Calculated properties

HSE06 run on AgLaOSe (P4/nmm), neutral H interstitial, supercell size: 32 atoms, reference: pure elements (remark: doubtful: it includes the strain energy of another functional's geometry) finished: E_f = 2.4 eV